Calculated properties

[SevenNet-l3i5 (machine-learned potential)] Mn₃Ge (space group Pm3̄m), under +4.5% shear between [001] and [110]: energy relative to the unstrained structure = 7.471 meV atom⁻¹, τ = 4.321 GPa
[DFT-PBEsol] sellaite (magnesium fluoride), (110) plane strained biaxially by +2%: energy relative to the unstrained structure = 6.422 meV atom⁻¹, average in-plane normal stress (+ tensile, − compressive) = 4.465 GPa
[DFT-PBEsol] SnGe₄Si₇ (space group Cm), (010) plane strained biaxially by -3%, remaining dimensions unchanged: energy relative to the unstrained structure = 26.06 meV atom⁻¹, average in-plane normal stress (+ tensile, − compressive) = -6.686 GPa
[EAM (force field)] Ni₁₀Pd₄CoFe (space group C2/m), +1% strain along [010], no Poisson relaxation: energy relative to the unstrained structure = 0.860 meV atom⁻¹, tension-positive uniaxial stress = 2.213 GPa
[MACE-MPA-0 (machine-learned potential)] copper aluminate (space group Fd3̄m), uniaxially strained by -0.5% along [111]: energy relative to the unstrained structure = 0.184 meV atom⁻¹, tension-positive uniaxial stress = -1.204 GPa
[PET-OMat-S (machine-learned potential)] Pb₆STe₅ (space group C2/m), (010) plane strained biaxially by +1%: energy relative to the unstrained structure = 1.402 meV atom⁻¹, average in-plane normal stress (+ tensile, − compressive) = 0.638 GPa
[rigid-ion Morse (force field)] calcium scandate (space group Pnma), uniaxially strained by +1.5% along [010]: energy relative to the unstrained structure = 2.273 meV atom⁻¹, tension-positive uniaxial stress = 4.071 GPa
[DFT-PBEsol] CsHBr₂ (space group I4/mcm), under +0.75% shear between [110] and [001]: energy relative to the unstrained structure = 0.030 meV atom⁻¹, τ = 0.041 GPa